Within r²SCAN+rVV10, the reaction Zn(C2H5)* + F* + C2H6(g) → Zn(C2H5)2* + HF(g) at a top Zn atom (originally bonded to 4 F and 1 O) on fluorinated wurtzite ZnO (10-10) surface with an F coverage of 11.9 nm⁻² (1.34 nm² surface cell) (remark: not checked against measurements; a state may be metastable; the surface is metastable, as it has a lower form) is found to have an energy of reaction for ligand uptake of 1.78 eV.
Within ωB97X-D3(BJ), the gas-phase oxidative addition WCp2 + SiH2Cl2 → WH(SiHCl2)Cp2 is found to have a ΔrS(298 K, 1 bar) of -195.2 J/(mol K) and a zero-point energy correction to the reaction enthalpy of 12.6 kJ mol⁻¹.
the reaction AlFI2* → AlI2* + F* on Al/Co-terminated CoAl(110) was studied in rev-vdW-DF2 (remark: this method missed its lab check; an adsorbate has partly split; the barrier may be too low, as DFT didn't follow the whole path), where its transition-state energy relative to the adsorbed reactant equals 1.81 eV.
Within DFT (r2SCAN), an O atom (bonded to 2 In and 1 Ga; 3.83 Å from the defect) at interstitial H (charge -1; as a hydroxyl; nearest metals Ga at 2.4 Å, In at 2.7 Å, Ga at 2.7 Å, In at 2.9 Å and Ga at 3.2 Å) in amorphous InGaZnO4 generated with a cooling rate of 3 K/ps (remark: not checked against measurements; a learned potential made the glass; it may ionize in a larger cell; metals trap two of the electrons, and in HSE06 such forms are almost never as stable as charge +1; without the cell's charged background, about 0.2 eV higher per unit of positive charge; with the core hole its sign may differ) is found to have an initial-state O 1s core-level shift (CLS) from the mean O binding energy in the defect-free film of -0.11 eV and an initial-state ΔBE(O 1s) vs. the same atom without the defect of 0.03 eV.
Within ωB97M-V//ωB97X-D3(BJ), Cl-atom loss on electron ionization of gaseous YCl3(OH2) (products: YCl2(OH2)⁺ + Cl + 2 e⁻) (remark: not checked against measurements) is found to have a thermodynamic energy threshold E_thr at 0 K of 11.27 eV.
Within ωB97X-D3(BJ), the transition state of the gas-phase protolysis MoH2Cp2 + CH3OH → MoH2(CH3O)Cp + CpH (singlet PES) is found to have a magnitude of ν_imag of 1271 1/cm and a sum of Hirshfeld charges on the atoms of the first reactant of 0.09 e.
Within transition-state theory on ωB97M-V//r²SCAN+rVV10, pyridine adsorbed on AlN(0001) with every outermost Al atom capped, 75% by NH2 and 25% by NH3 (1.00 nm² supercell) (remark: not checked against measurements; the polar slab has an unscreened field) is found to have an Arrhenius activation energy Ea,des for desorption of the intact molecule, T = 250 °C of 0.49 eV, a log10[k_des,mol (s⁻¹)] at 150 °C of 9.9, a log10[k_des,mol (s⁻¹)] at 250 °C of 11.1, a log10[k_des,mol (s⁻¹)] at 350 °C of 11.8 and a log10[k_des,mol (s⁻¹)] at 450 °C of 12.3.
F absorbed interstitially just beneath the NiSi(111) surface with Ni/Si termination (axes b < a < c, the most weakly bound atom of an adsorbed layer of 5.2 F atoms/nm² (4 per cell), with the others left on the surface, most stable site 2.15 to 4.3 Å deep) was studied in rev-vdW-DF2, where its perpendicular height of fluorine measured from the outermost atoms of the clean surface equals -3.61 Å, its shortest F–Si distance equals 1.72 Å, its shortest F–Ni distance equals 2.08 Å, its distance from F to its nearest F neighbor in the adlayer equals 5.72 Å and its AIM atomic charge q_F equals -0.88 e.
Within PBEsol + dilute-defect thermodynamics, an aluminum vacancy defect in Al5Mo in #167 (Al 18e site) (remark: not checked against measurements) is found to have a low-temperature effective formation energy at exact stoichiometry of 0.93 eV.
Within DFT (r2SCAN), an isolated 1.24 nm thick (111) slab of NiSi2 in #225 (atomic layers: 12, termination: Si on Ni (both surfaces), as-cut outer layer spacing: 0.78 Å, adsorbate: O (ordered, top surface, 8 atoms/nm²), temperature: 300 K, current direction: [10-1], projection: atomic spheres) is found to have a ballistic conductance projected onto layer 12 from the top (Si), normalised to the total of 7.7 %.
Within r²SCAN+rVV10, rutile TiO2 ((100) film strained 50% of the way to the lattice of WO2, space group Pnnm) (remark: not checked against measurements; its symmetry isn't settled) is found to have a strain-induced energy change ΔE from the zero-stress state of 46.0 meV per formula unit, a ½(σ11 + σ22) in the film plane (positive when tensile) of -4.5 GPa, an in-plane film strain due to the basal lattice mismatch (positive if tensile) of 3.31 % and a c-parameter misfit strain imposed on the film plane (+ tensile, − compressive) of -3.03 %.
Mg substitutional at the Ga site of freestanding single-layer GaS was studied in rev-vdW-DF2 (remark: not checked against measurements), where its formation energy when neutral (from hcp Mg and solid Ga) equals 0.09 eV.
Within DFT (r2SCAN), off-center O on Ti's site in TiSi2 in Fddd (with a the shortest axis and c the longest) is found to have a relaxation volume in a 192-site supercell of 2.0 Å^3, a nearest defect atom–Si distance of 1.72 Å, a distance of the O defect atom from the centre of its site of 1.46 Å and a Bader charge on the O point-defect atom of -1.68 e.
Randomly placed Si atoms on Ni sites in Ni3Si in Pm-3m (5.8 per 100 lattice sites, or 8% of the Ni sites) was studied in DFT (PBEsol), where its typical spacing from one silicon atom to the closest other silicon atom equals 2.61 Å, its typical nearest-neighbor distance from Si to Ni equals 2.34 Å and its typical spacing from one nickel atom to the closest other nickel atom equals 2.43 Å.
Ag-site P at the (111) ISF in Ag in #225 was studied in r²SCAN (VASP), where its defect relaxation volume away from the fault, in the bulk-like region equals -0.8 Å^3.
Within HSE06 ΔSCF on r²SCAN+rVV10 geometries, a Si atom (bonded to F and 3 C) of intact adsorbed SiMe3F on clean Si(100)-p(2×2) surface with asymmetric dimers (adsorbed at a surface density of 0.85 × 10¹⁴ per cm²) (remark: not checked against measurements; at best metastable, as a reacted form is lower; less sure, as electrons probably drifted into a level that the hole pulls down) is found to have a core-level Si 2p3/2 binding-energy shift (relative to Si bonded to F and 3 C in gaseous SiMe3F) of 0.28 eV.